Simulation summary

r2SCAN run on Si, Te substitutional neighboring Cl at an interstitial site, charge +1, C1 but nearly Cs symmetry, local vibrational mode: the only one, mainly a stretch of Si-Cl (remark: may depend on the cell's size and k-points) finished: squared amplitude of the normalized mass-weighted eigenvector on a Si atom 2.07 Å from the defect Cl = 0.38, proportion of the vibrational mode's kinetic energy localised on the chlorine of the defect = 0.29, fraction of the mode's kinetic energy on a nearby Si atom = 0.14, angle of the mode eigenvector to a ⟨111⟩ axis at the defect's chlorine atom = 11 °
r2SCAN run on 4H-SiC (P63mc), Si antisite on the C site, 4H polytype, charge +1, nearly C3v symmetry, local vibrational mode: the only one, in a phonon gap (remark: may depend on the cell's size and k-points) finished: proportion of the vibrational mode's kinetic energy localised on the silicon of the defect = 0.45, squared amplitude of the mode's normalized mass-weighted eigenvector on one Si atom 2.15 Å from the defect's Si = 0.23, squared amplitude of the mode's normalized mass-weighted eigenvector on one Si atom 2.16 Å from the defect's Si = 0.16, inclination to the c axis of the motion of the silicon atom in the defect = 25 °